Calculated properties

We ran r²SCAN on InAl3P2SbAs (Cm) and found that its bulk modulus K is 71 GPa.